Q: What does rev-vdW-DF2 give for the reaction Ir(acac)(CO)2* + H* → Ir(CO)2* + Hacac* on Ir(100) (Hacac: acetylacetone (enol), acac: acetylacetonate) (remark: the saddle is only one stage's, and another may be higher; DFT didn't follow the whole path)?
A: The TS Ir···O distance (bond cleavage) is 2.27 Å, the r(O···H) of the newly forming bond in the transition structure is 1.33 Å, the magnitude of the imaginary vibrational wavenumber at the saddle point, slab kept rigid is 799 cm⁻¹, the net charge on the adsorbate at the saddle point (Bader partitioning) is -0.25 e and the E_ZPE(TS) − E_ZPE(IS) is -0.06 eV.